Calculated properties

crystal & symmetry & theory & remark & result \\
\hline
monoclinic YScAl$_{2}$N$_{4}$ & C2/m & PBEsol & - & hole mass (harmonic mean over directions) 0.472 m_e; shear modulus (Hill average) 114.8 GPa; Young's modulus (Hill average) 289.7 GPa; Poisson's ratio (Hill average) 0.261; longitudinal speed of sound in a polycrystal 8.613 km/s \\
Ba2ZrS2Te2 & I4/mmm & r2SCAN-L & doubtful: the gap is so narrow that the bands may be inverted & hole mass (harmonic mean over directions) 0.365 m_e \\
PbHgS2 & Pmc21 & HSE03 & doubtful & hole mass (harmonic mean over directions) 0.760 m_e \\
trigonal Cd$_{4}$HgZnTe$_{6}$ & P3m1 & PBEsol & doubtful: the gap is so narrow that the bands may be inverted & hole mass (harmonic mean over directions) 0.089 m_e \\
monoclinic MgZn$_{3}$SeTe$_{2}$S & Pm & r2SCAN+rVV10 & - & hole mass (harmonic mean over directions) 0.310 m_e \\
monoclinic In$_{3}$Al$_{2}$GaP$_{5}$Bi & Cm & HSEsol & - & hole mass (harmonic mean over directions) 0.210 m_e; energy of mixing from In3Al3P5Bi and In3Ga3P5Bi in the Cm structure 1.748 meV/atom \\
orthorhombic KNaCa$_{2}$I$_{2}$Br$_{4}$ & Amm2 & r²SCAN & doubtful & hole mass (harmonic mean over directions) 1.141 m_e \\
tetragonal CuHg$_{2}$AlS$_{4}$ & I$\bar{4}$2m & LDA & - & hole mass (harmonic mean over directions) 0.175 m_e \\